First-principles data

Within PET-OMat-S (machine-learned potential), a neutral missing N atom in GeSi<sub>2</sub>N<sub>4</sub> (I-42d, #122) (28-atom cell, from the pure elements) is found to have an E<sub>f</sub> of 3.66 eV.
Within r2SCAN, a (001)-oriented surface of layered perovskite Sr<sub>2</sub>VO<sub>4</sub> (12.6 Å film) is found to have a total magnetic moment per atom of 0.14 μB per atom.